Computed values

Rb2MoCl6 (space group Fm-3m) by GGA-PBEsol → density of states at the Fermi level 0.933 states/eV per atom, spin polarisation of the electronic states near the Fermi level 100 %, maximum local spin moment 1.315 μ_B